DFT results

| Formula | Case | Theory | Remark | Result |
|---|---|---|---|---|
| the reaction Ru(CO)5* → Ru(CO)4* + CO* on Ru(0001) precovered with 7.5 H per nm² | 1.59 nm² cell | r2SCAN+rVV10//rev-vdW-DF2 | the same calculation in rev-vdW-DF2 missed its lab check on clean surfaces' barriers | energy of the transition state relative to the gas-phase reactant -4.84 eV; energy of the transition state less that on the clean surface, both relative to the gas 0.39 eV |
| bond cleavage in CH3OH* to yield CH3O* and H* on Mo(321) with an acetylacetonate adlayer of 1.8 ligands nm⁻² | 1.67 nm² cell, acac: acetylacetonate | optB88-vdW//rev-vdW-DF2 | the same calculation in rev-vdW-DF2 missed its lab check on clean surfaces' barriers; the layer has a lower arrangement that the search missed; any barrier to entering the layer is left out | energy of the transition state relative to the gas-phase reactant -0.59 eV |
| HCOOH(ads) → HCOO(ads) + H(ads) on Rh(111) with 1.3 nm⁻² of preadsorbed hexafluoroacetylacetonate | 1.57 nm² cell, hfac: hexafluoroacetylacetonate | RPBE//rev-vdW-DF2 | any barrier to entering the layer is left out | energy of the transition state relative to the gas-phase reactant 0.54 eV |
| reaction Ir(MeCp)(cod)* → Ir(cyclo[CCH2CH2CHCHCH2CH2CH])(MeCp)* + H* on Ir(211) precovered with 7.7 O per nm² | 1.82 nm² cell, cod: 1,5-cyclooctadiene | r2SCAN+rVV10//rev-vdW-DF2 | the same calculation in rev-vdW-DF2 missed its lab check on clean surfaces' barriers | energy of the transition state relative to the gas-phase reactant -1.39 eV |